Simulation summary

We ran r²SCAN+SOC on W3VSi2C6 (P3m1) (at 5 GPa) and found that its density of states within about 0.4 eV of the Fermi level is 0.451 states/eV per atom.
We ran hybrid DFT (HSE06) on GaAlNAs (Pmn21) and found that its volume is 15.6 Å³/atom.